DFT results

Task: estimate the optB88-vdW//rev-vdW-DF2 result for the C(CHCH₃)CHCHCHCH ring adsorbed on Ru(0001) (remark: the same calculation in rev-vdW-DF2 missed its lab check).
Answer: adsorption energy (negative values indicate binding) -3.57 eV and ΔE_form (ref. CH₄(g) and H₂(g)) 4.65 eV

Task: estimate the optB88-vdW//rev-vdW-DF2 result for adsorbed CoCl₂ on Co(0001) (remark: the same calculation in rev-vdW-DF2 missed its lab check).
Answer: adsorption energy (negative values indicate binding) -3.31 eV and formation energy E_f with respect to solid cobalt and gaseous HCl and H₂ -2.03 eV

Task: estimate the rev-vdW-DF2//r²SCAN+rVV10 result for atomic F adsorbed on α-cristobalite SiO2(101) with 4.9 F per nm² (coverage 0.61 per nm²) (remark: not checked against measurements; a bond of the surface opens).
Answer: E_ads (negative for stable adsorption) -1.13 eV and energy of adsorption from half an isolated F₂ molecule 0.05 eV

Q: What does RPBE-D3//r²SCAN+rVV10 give for TaCl₅ adsorbed on a freestanding MoS₂ monolayer with one S vacancy per 16 top-layer S sites (coverage 0.72 per nm², intact) (remark: not checked against measurements)?
A: The E_ads (negative for stable adsorption) is -0.62 eV.

Task: estimate the r²SCAN+rVV10 result for thiophene adsorbed on bare Si(100), with buckled dimers (p(2×2)) (coverage 0.85 per nm², intact) (remark: this method missed its lab check).
Answer: E_ads (negative for stable adsorption) -2.43 eV

Q: What does rev-vdW-DF2 give for CpH adsorbed on Al/Sc-terminated Al3Sc(111) (remark: this method missed its lab check)?
A: The adsorption energy (negative values indicate binding) is -1.23 eV and the ΔE_form (ref. CH₄(g) and H₂(g)) is 4.77 eV.

Q: What does RPBE-D3//r²SCAN+rVV10 give for SiH3(NMe2) adsorbed on hydroxylated wurtzite ZnO(10-10), with 3.0 terminal OH, 3.0 bridging OH and 3.0 H2O per nm² (coverage 0.75 per nm², intact) (remark: not checked against measurements; at best metastable, as a reacted form is lower in r2SCAN+rVV10)?
A: The E_ads (negative for stable adsorption) is -0.57 eV.

Task: estimate the r²SCAN+rVV10//rev-vdW-DF2 result for MoOBr2 adsorbed on Mo(111) (remark: the same calculation in rev-vdW-DF2 missed its lab check).
Answer: adsorption energy (negative values indicate binding) -6.98 eV and ΔE_form (ref. Mo(s), HBr(g), H₂O(g), H₂(g)) -6.19 eV

Task: estimate the r²SCAN+rVV10 result for H₂O on GaN(0001) covered by F at three-quarters of a monolayer, counted per top Ga atom (coverage 0.95 per nm², intact) (remark: not checked against measurements; the slab has an unscreened polarization field; a bond of the surface opens).
Answer: E_ads (negative for stable adsorption) -1.94 eV

Task: estimate the HSE06-D3//r²SCAN+rVV10 result for H₂S adsorption on AlN(101̄0) bearing Al–OH and N–H terminations, one per top atom (coverage 1.08 per nm², intact) (remark: not checked against measurements; the surface is metastable, as it has a lower form).
Answer: E_ads (negative for stable adsorption) -0.42 eV

Q: What does RPBE-D3//r²SCAN+rVV10 give for CHF₃ adsorbed on freestanding monolayer h-BN (coverage 0.74 per nm², intact) (remark: not checked against measurements)?
A: The E_ads (negative for stable adsorption) is -0.15 eV.

Task: estimate the ωB97M-V//r²SCAN+rVV10 result for AlMe3 adsorbed on hydroxylated anatase TiO2(001), with 4.7 terminal OH per nm² (coverage 0.78 per nm², intact) (remark: not checked against measurements; the real surface's reconstruction is left out; counts from the monomer, though the vapour can be largely dimers; at best metastable, as a reacted form is lower in r2SCAN+rVV10).
Answer: E_ads (negative for stable adsorption) -1.34 eV

Q: What does rev-vdW-DF2 give for Hf(NEtMe)4 adsorbed on bare Pt(111) (coverage 0.60 per nm², intact) (remark: the same calculation in r2SCAN+rVV10 missed its lab check)?
A: The E_ads (negative for stable adsorption) is -3.56 eV.

Q: What does rev-vdW-DF2 give for the Si-terminated TiSi(210) slab (bulk axes b < c < a) with adsorbed cyclic CH₂CH₂CH₂CHCH (remark: this method missed its lab check)?
A: The adsorption energy (negative values indicate binding) is -0.85 eV and the ΔE_form (ref. CH₄(g) and H₂(g)) is 3.96 eV.

Q: What does rev-vdW-DF2//r²SCAN+rVV10 give for bare Ge(111)-(2×2) with adatoms and rest atoms, with adsorbed H₂O (coverage 0.60 per nm², intact) (remark: the same calculation in r2SCAN+rVV10 missed its lab check)?
A: The E_ads (negative for stable adsorption) is -0.24 eV.

Task: estimate the rev-vdW-DF2 result for Hf(OEt)4 adsorbed on TiN(111), with a full layer of O in the places of the next N (coverage 0.68 per nm², intact) (remark: not checked against measurements; an idealized termination; counts from the monomer, though the vapour can be largely dimers; at best metastable, as a reacted form is lower in r2SCAN+rVV10; a bond of the surface opens).
Answer: E_ads (negative for stable adsorption) -1.66 eV